* MoIr2Co in I4/mmm, (100) surface, 3.8 Å film: SevenNet-0 (machine-learned potential) surface energy 1.98 J/m2
* Ag2Cr2S6Si in No. 12, (010) surface plane, d_slab = 15.4 Å: HSE06 (remark: not the ground state) net moment 0.55 μB/atom
* LiSnBr3 in Cmc21: LDA computed smallest direct gap 2.685 eV
* ordered Ge0.75Si0.25 in No. 26, aluminum dopant on a germanium site (site 3 of 3), site fraction 1/24: r2SCAN lattice constant a 3.942 Å, lattice constant b 6.844 Å, lattice constant c 6.550 Å, mean distance from the doped site to its 4 nearest neighbours 2.442 Å, change in volume per atom 0.357 %
* intermetallic CaScPt2Al in No. 119, neutral aluminum antisite on the scandium site, 25-site supercell: PBEsol density of states within about 0.4 eV of the Fermi level 0.529 states/eV per atom
* MnO5Se2 in No. 15: HSE12s computed widest gap near the Fermi level 4.196 eV, computed gap between filled and empty levels 4.196 eV, largest spin moment on one atom 4.502 μB
* CeCuLaMg4Pt in No. 38: PBEsol density of states within about 0.4 eV of the Fermi level 1.562 states/eV per atom, spin polarisation near the Fermi level 40.54 %, largest spin moment on one atom 0.656 μB, energy of mixing from Mg4La2PtCu and Mg4Ce2PtCu in the Amm2 structure -3.940 meV/atom
* barium strontium chloride (Ba2SrCl6) in No. 189, sulfur dopant on a chlorine site (12-fold site), 2.78% S doping: HSE06 computed widest gap near the Fermi level 2.739 eV, computed gap between filled and empty levels 1.969 eV, net spin moment of the cell 1 μB, largest spin moment on one atom 0.784 μB
* intermetallic Ti3MnCr4 in No. 229: RPA@PBEsol (remark: doubtful: it includes the strain energy of another functional's geometry) energy of formation 0.11 eV/atom
* Ge3Sb2Se2Te4 in No. 8, neutral selenium antisite on the antimony site (site 2 of 2), 33-site supercell, all Δμ = 0 relative to the elemental phases: rVV10 defect formation energy 0.77 eV
* ordered AlAs0.25P0.75 in No. 221: LDA volume 16.2 Å³/atom
* BaCaNSbSr in No. 47: r2SCAN elastic Debye temperature 305.1 K
* lithium uranium nitride (Li2UN2) in No. 164: HSE12s net moment 0.40 μB/atom
* lanthanum cobalt platinum arsenide (La2Co3PtAs4) in No. 115, neutral cobalt vacancy (4-fold site), 30-site supercell: PBEsol density of states within about 0.4 eV of the Fermi level 0.539 states/eV per atom, spin polarisation near the Fermi level -4.56 %, net spin moment of the cell 2.254 μB, largest spin moment on one atom 1.077 μB
* ordered Hf0.75Zr0.25Sb0.5As0.5 in No. 156, neutral arsenic vacancy (next to 3 Hf and 3 Zr), 32-site supercell, all Δμ = 0 relative to the elemental phases: PBEsol defect formation energy 4.33 eV
* intermetallic BaZrIr in No. 129, neutral zirconium self-interstitial, 24-site supercell: r2SCAN density of states within about 0.4 eV of the Fermi level 0.842 states/eV per atom